Task: estimate the r2SCAN+rVV10 result for adsorbed H2Se on a bare monoclinic HfO2 (-111) surface (coverage 0.76 per nm², intact) (remark: at best metastable, as a reacted form is lower in r2SCAN+rVV10).
Answer: surface deformation energy 0.21 eV, adsorbate strain energy (distortion/interaction analysis) 0.01 eV, interaction energy of the deformed adsorbate and surface -0.92 eV, ΔEc,nl on adsorption (nonlocal dispersion term) -0.24 eV, change in vibrational zero-point energy (ZPE) due to adsorption 0.06 eV and highest harmonic vibrational frequency of the adsorbate 2410 cm⁻¹

Q: What does r²SCAN give for migration of the O interstitial in Mo2C [Pbcn, No. 60] (at the highest saddle for diffusion along [001], O next to 4 Mo and 2 C)?
A: The partial charge on oxygen from Bader analysis is -1.19 e and the O Bader volume is 8.6 Å^3.

Task: estimate the r²SCAN result for an O atom (bonded to 1 In and 2 Ga; 2.85 Å from the defect) at an O vacancy holding one H (charge -1; as H on metal; the missing O was bonded to 1 In and 2 Ga; nearest metals Ga at 1.4 Å, Ga at 1.6 Å, In at 2.4 Å, Ga at 2.9 Å and Ga at 3.4 Å) in In-Ga-O in the amorphous phase (In:Ga at. ratio 1:5) (remark: such values missed their lab check; a learned potential made the glass; metals trap two of the electrons, and in HSE06 such forms are almost never as stable as charge +1).
Answer: ¹⁷O QCC (C_Q) 5.88 MHz and η (EFG) 0.78

Q: What does r²SCAN give for a Ga atom (neighbours O at 1.90, 1.92, 2.00 and 2.00 Å; H at 1.61 Å; nearest metal Ga at 2.93 Å; 1.61 Å from the defect) at an O vacancy with one H 2.1 Å away (charge -1; as H on metal; the missing O was bonded to 3 Ga; the metals nearest to the vacant site are Ga at 1.5 Å, Ga at 1.6 Å, Ga at 2.1 Å, Ga at 3.2 Å and Zn at 3.3 Å) in Ga-Zn-O in the amorphous phase (Ga:Zn at. ratio 5:1) (remark: such values missed their lab check; a learned potential made the glass; metals trap two of the electrons)?
A: The nuclear quadrupole coupling constant C_Q of ⁷¹Ga is -22.6 MHz and the η (EFG) is 0.88.

Task: estimate the DD-PBE0 on HSE06 geometries result for Fe on Ga's site in beta-Ga2O3 [C2/m] (charge -1, spin 2, on the Ga site with 6 O at a mean 2.00 Å, about Cs symmetry, nucleus: Ga with 4 O at 1.80 to 1.88 Å, 3.28 Å from the atom with the most spin, mean of 2 alike).
Answer: ⁶⁹Ga quadrupole coupling constant -21.9 MHz and net unpaired spin inside the atomic Voronoi polyhedron 0.002 electrons

Q: What does rev-vdW-DF2 give for Cl adatom on Si-terminated Mo3Si(110) at an Si precoverage of 14.8 nm⁻² (1.35 nm² cell) (remark: the surface itself rearranges; the layer rearranges into a higher form than its reference, and a lower one may exist; the layer has a lower arrangement that the search missed)?
A: The q_ads (Bader) is -0.74 e, the adsorption-induced work function change is 0.17 eV and the highest harmonic wavenumber of the adsorbate is 326 cm⁻¹.

Task: estimate the HSE06 on r2SCAN+rVV10 geometries result for a free-standing (100) film of 6 cation layers cut from non-polar orthorhombic (Pbcn) ZrO2 (indexed on a 5.0 × 5.6 × 5.2 Å cell, with 2 H2O taken up on each face per 29 Å² cell) (remark: not checked against measurements; the Pbcn crystal isn't quite a minimum; the bare film is only metastable; sensitive to the arrangement of H).
Answer: ionisation energy change ΔIE from the bare film (bulk band-edge reference, two-face average) -1.70 eV

Task: estimate the LDA result for GdScO3 crystallized in a perovskite lattice ((110) film at -2% biaxial strain, space group Pnma, pseudocubic axes a ≤ b, single domain at 0 K and fixed strain) (remark: not checked against measurements).
Answer: large-signal εr (E ⊥ film plane, ±1 MV/cm) 21.6, P_ind normal to the film (E = 1 MV/cm) 1.82 μC/cm² and dielectric energy storage density under a field of 1 MV/cm perpendicular to the film 0.91 J/cm³

Q: What does HSE06 (relaxed in HSE06) give for O at an interstitial site in amorphous Ga-Zn oxide (Ga:Zn = 1:2 at. ratio) (at a site where it rests at charge 0 as a peroxide ion, with O bonded to Ga at 1.86 Å, Zn at 2.09 Å, and O bonded to Zn at 1.91 Å, Zn at 2.12 Å) (remark: a learned potential made the glass; not checked against measurements, and a related check on crystals missed; one site in one model; includes a lasting rearrangement of the glass; a lower form of another sort isn't counted)?
A: The correlation energy U is -0.64 eV.

Q: What does r2SCAN+rVV10 give for cadmium-doped wurtzite ZnO (8.33% of cation sites) ((0001) film at -3% biaxial strain, one quasi-random Zn44Cd4O48 cell) (remark: not checked against measurements)?
A: The open-circuit LA velocity along c, vL^D is 6.88 km/s.

Q: What does r2SCAN on HSE06 geometries give for the Sc_Ga-Zn_Ga associate in hexagonal GaN (charge 0, spin 1/2, about Cs symmetry, nucleus: Ga with 4 N at 1.94 to 1.95 Å, 4.43 Å from the atom with the most spin, mean of 2 alike)?
A: The net unpaired spin inside the atomic Voronoi polyhedron is 0.000 electrons.

Q: What does PBEsol on HSE06 geometries give for the C_Si-F_C associate in 4H-SiC [P63mc, No. 186] (4H polytype, charge 0, spin 1/2, on the hexagonal site of Si and the quasi-cubic site of C, about Cs symmetry, nucleus: Si with 4 C at 1.88 to 1.90 Å, 2.64 Å from the atom with the most spin, mean of 2 alike)?
A: The net unpaired spin inside the atomic Voronoi polyhedron is 0.037 electrons.